Calculated properties

r2SCAN+rVV10 predicts that VMn2S6 (C2/m, monoclinic) (at 300 K) (remark: metallic, and in good metals electrons carry most of the heat; the lattice part leaves out scattering by electrons, so may be too high) has a lattice contribution to the thermal conductivity of 4.4 W/(m K), a lattice contribution to thermal conductivity in the isotopically pure limit of 4.4 W/(m K), a κ_lat (grain size 100 nm) of 2.8 W/(m K), a lattice thermal diffusivity of 2.2 mm²/s, an isochoric heat capacity Cv of 2.01 MJ/(m³ K) and a heat-capacity-weighted anharmonic linewidth-to-frequency ratio in percent of 6.1.
r2SCAN gives ordered Cd0.5Zn0.5S (I-42d, tetragonal) (remark: signs depend on the cell's orientation) a SHG coefficient d14 of 13.1 pm/V.
r2SCAN gives BZBP (Pmn21, orthorhombic) (at 300 K) a median heat-carrier MFP of 13 nm, a median velocity of the phonons responsible for heat conduction of 2.3 km s⁻¹ and a median lifetime of heat-carrying phonons of 4.8 ps.
r2SCAN+U predicts that Ta2Ni2Mg2O9 (P-3c1, trigonal) (at 600 K) has a 50% thermal conductivity accumulation frequency of 67 cm^-1 and a 90% thermal conductivity accumulation frequency of 125 cm^-1.
r2SCAN with spin–orbit coupling gives holes in BaC2 (C2/c) a Seebeck coefficient at 300 K and a carrier concentration of 1e+18 cm⁻³ of 748 μV K⁻¹, a Seebeck coefficient at 300 K and a carrier concentration of 1e+19 cm⁻³ of 549 μV K⁻¹, a Seebeck coefficient at 300 K and a carrier concentration of 1e+20 cm⁻³ of 351 μV K⁻¹ and a Seebeck coefficient at 300 K and a carrier concentration of 1e+21 cm⁻³ of 161 μV K⁻¹.
r2SCAN+rVV10 gives Au3TaTe4 (P-43m) (remark: without LO-TO splitting) a highest optical phonon frequency at Γ of 190 cm^-1.
HSE06 with spin–orbit coupling gives conduction electrons in Cu3YS3 (P-31m, trigonal) a maximum power factor per unit relaxation time (PF/τ) at 300 K of 16 ×10¹⁰ W/(m K² s), a maximum power factor per unit relaxation time (PF/τ) at 600 K of 45 ×10¹⁰ W/(m K² s) and a maximum power factor per unit relaxation time (PF/τ) at 900 K of 68 ×10¹⁰ W/(m K² s).
r2SCAN and HSE06 gives α-CuAgPO4 a static k value of 9.
r2SCAN predicts that spinel Sc2ZnSe4 has an electron Fröhlich parameter αe of 0.631, a conduction-band polaron binding energy of 21 meV, an electron effective mass including polaronic renormalisation of 0.26 m_0, a hole Fröhlich coupling constant of 0.980, a hole polaron stabilization energy of 33 meV and a polaronic hole mass of 0.77 m_0.
r2SCAN gives MgGeN2 (Cm) (at 600 K) an ω at 50% κph accumulation (100 nm grains) of 144 cm^-1 and an ω at 90% κph accumulation (100 nm grains) of 287 cm^-1.
r2SCAN gives CrAlPtO6 (P42nm, tetragonal) (at 600 K) (remark: metallic, and in good metals electrons carry most of the heat; the lattice part leaves out scattering by electrons, so may be too high) a lattice thermal conductivity along the a axis of 12 W/(m K), a lattice thermal conductivity along the b axis of 12 W/(m K) and a c-axis lattice thermal conductivity of 15 W/(m K).
r2SCAN+rVV10 predicts that RhSF (P3m1, trigonal) (at 300 K) has an intragrain lattice thermal conductivity along a for a grain size of 100 nm of 30 W/(m K), a grain-interior phonon thermal conductivity parallel to b at 100 nm grain size of 30 W/(m K) and a lattice thermal conductivity along the c axis within a single 100 nm grain of 1.6 W/(m K).
r2SCAN gives Ir2Ca2O7 (Fd-3m, cubic) a wavenumber shift per unit pressure of the highest-lying mode of 7.0 cm-1/GPa, a mode gamma of the highest-energy phonon of 1.81, a minimum of −∂ln ωi/∂ln V over modes with ωi ≥ 50 cm-1 of -0.2 and an incompressibility of 178 GPa.
r2SCAN+rVV10 and r2SCAN predicts that Ag2BaSiSe3S (P1, triclinic) has an average ħω_LO of 19 meV.
r2SCAN with spin–orbit coupling predicts that Ga2Th (P6/mmm, hexagonal) (remark: The undoped crystal's own electrons and holes change the coefficient by 10 μV/K or more up to 10²¹ per cm³ at 300 K, up to 10²¹ at 600 K and up to 10²¹ at 900 K, and the second set's often at heavier doping and lower temperature too. Those values, of which some even have their sign reversed, hang on the overlap, and on giving electrons and holes the same relaxation time. r2SCAN can close a real gap) has a 300 K conductivity-to-relaxation-time ratio (undoped) of 140 ×10¹⁸ per Ω m s, a 600 K conductivity-to-relaxation-time ratio (undoped) of 140 ×10¹⁸ per Ω m s and a 900 K conductivity-to-relaxation-time ratio (undoped) of 150 ×10¹⁸ per Ω m s.
r2SCAN+U gives TaInMn2O6 (R3, rhombohedral) a constant-volume specific heat (Cv, 298 K) of 0.396 J/(g K).